Computed values

| Crystal | Space group | Functional | Result |
|---|---|---|---|
| HfSnGeSiO8 | Pmmm | PBEsol | mean distance from Sn to its 6 nearest neighbours 2.023 Å |
| W₂HfSnS₈ | C2/m | PBEsol | mean distance from Sn to its 6 nearest neighbours 2.637 Å; mean distance from Hf to its 6 nearest neighbours 2.514 Å |
| BaSrHfSnO₆ | P2/m | r2SCAN | mean distance from Sn to its 6 nearest neighbours 2.058 Å; mean distance from Hf to its 6 nearest neighbours 2.062 Å |
| SnGeS₂Se₂ | P2₁/m | PBE+D3(BJ) | mean distance from Sn to its 6 nearest neighbours 2.632 Å |
| BaSrTiSnO₆ | Pmmm | LDA | mean distance from Sn to its 6 nearest neighbours 2.019 Å |